Simulation summary

formula & system & functional & remark & G(top) − G(bottom) at 25 °C for the two points that set the ωB97M-V barrier [kJ/mol] \\
\hline
cleavage of the Si–N bond of the silicon nitride cluster model Si(NH2)2F-NHSiH3 by HF in aqueous solution & no further explicit waters, etchant at 1 mol/L, associative path & B3LYP-D4/C-PCM & this method missed its lab check; probably overstates the barrier, as another protonated group would leave first; ωB97M-V's Si-N barriers are far below those from measured etch rates & 105.4 \\
aqueous cleavage of the Ga-O bond of Ga(OH)2(H2O)-OZn(OH)(H2O)2 (a cluster model of an oxide of In, Ga, Zn or Sn, such as IGZO or ITO) by HF2⁻ & microsolvated by 3 extra waters, 1 mol/L etchant, metal binds the entering ligand first & B3LYP-D4/C-PCM & this method missed its lab check; the metal has fewer neighbors than in many solids, so may react far more easily than its film; the metal may hold too few waters; ωB97M-V's barriers on metals are below measured ones; forms with a further bridge, which can be much lower, were left out & 25.9 \\
wet-etch step in which aqueous OH⁻ breaks the Ge-Si bond of the SiGe cluster model Ge(SiH3)(OH)2-SiH3 & microsolvated by 3 extra waters, 1 mol/L etchant, associative route & B3LYP-D4/C-PCM & this method missed its lab check; ωB97M-V's barriers for Ge and SiGe are far above those from measured etch rates & 84.2 \\
splitting of the Si–F bond in Si(SiH3)3–F (a cluster mimicking Si after halogen-based etching) on reaction with H3PO4 under aqueous conditions & microsolvated by 3 extra waters, 1 mol/L etchant, associative route & B3LYP-D4/C-PCM & this method missed its lab check & 67.7 \\
Ge–Si bond oxidation in Ge(GeH3)2(OH)-SiH3 (SiGe model cluster) by aqueous HO2⁻ & with 3 extra water molecules treated explicitly, 1 mol L⁻¹ etchant, oxidation via a multistep mechanism & B3LYP-D4/C-PCM & this method missed its lab check; a lower path may exist; ωB97M-V's barriers for Ge and SiGe are far above those from measured etch rates & 30.2 \\
H3O⁺-assisted Si–O bond cleavage by HF in the low-k organosilicate cluster model Si(OSiH3)(CH3)2-OSiH3 in aqueous solution & extra explicit H2O: 3, etchant: 1 mol/L, preassociated, pathway: direct, no adduct & B3LYP-D4/C-PCM & this method missed its lab check & 91.6 \\
the aqueous cleavage of the Si-H bond of Si(SiH3)(NH2)(OH)-H (a cluster model of silicon with nitrogen) by HF2⁻ & 3 further explicit waters, etchant at 1 mol/L, associative path & B3LYP-D4/C-PCM & this method missed its lab check; probably overstates the barrier, as another protonated group would leave first & 78.5 \\
aqueous cleavage of the Si-O bond of Si(OH)3-OSO2OH (a cluster model of SiO2 in sulfuric acid) by water & in neat water with 3 additional explicit waters, associative route & B3LYP-D4/C-PCM & this method missed its lab check & 59.4 \\
the aqueous cleavage of the Si-O bond of Si(CH3)3-OSi(OH)3 (a cluster model of a silylated oxide or low-k film) by HF with H3O⁺ & 3 further explicit waters, etchant at 1 mol/L, its parts already together, direct path with no adduct & B3LYP-D4/C-PCM & this method missed its lab check & 102.1 \\
the aqueous cleavage of the Si-O bond of Si(OH)2-O in the ring Si(OH)2O(Si(OH)2O)3 (a cluster model of SiO2) by HF with H3O⁺ & 3 further explicit waters, etchant at 1 mol/L, its parts already together, associative path & B3LYP-D4/C-PCM & this method missed its lab check & 41.5 \\
aqueous cleavage of the Sn-O bond of Sn(OH)3-OGa(OH)2(H2O) (a cluster model of an oxide of In, Ga, Zn or Sn, such as IGZO or ITO) by OH⁻ & 3 additional explicit water molecules, 1 M etchant, hydrolysis & B3LYP-D4/C-PCM & this method missed its lab check; the metal has fewer neighbors than in many solids, so may react far more easily than its film; the metal may hold too few waters; ωB97M-V's barriers on metals are below measured ones; forms with a further bridge, which can be much lower, were left out & 43.4 \\
the aqueous oxidation of the Si-Si bond of SiH(SiH3)2-SiH3 (a cluster model of silicon) by H2O2 with HCl & 3 further explicit waters, etchant at 1 mol/L, its parts already together, one-step oxidation & B3LYP-D4/C-PCM & this method missed its lab check & 124.3 \\